{"compound": "In4GaAlN6", "space_group": "#8", "method": "MACE-MPA-0 (machine-learned potential)", "elastic Debye temperature [K]": 438.9}
{"compound": "SnGe", "space_group": "P3m1", "system": "(11-20) surface, 8.6 Å film, hydrogen-capped", "method": "r2SCAN meta-GGA", "electron affinity [eV]": 3.8}
{"compound": "GeCrTe3", "system": "antimony on the germanium site (SbGe) in a sheet, on 1 of 6 sublattice sites", "method": "DFT (PBE)", "remark": "doubtful", "electron affinity [eV]": 4.8}
{"compound": "Mo2Re (001) surface", "space_group": "#69", "system": "6.6 Å thick layer", "method": "PET-OMat-S (machine-learned potential)", "surface energy [J/m2]": 2.9}